{"formula": "CsCl-type Mg0.5Hg0.5", "expt.": "formation enthalpy -56.3 kJ/mol for MgHg (298 K, Knudsen effusion mass spectrometry)", "xc": "r2SCAN", "formation energy [eV atom⁻¹]": -0.2}
{"formula": "tetragonal Sn2Tc", "sg": "I4/mcm", "xc": "PBE", "formation energy [eV atom⁻¹]": 0.0}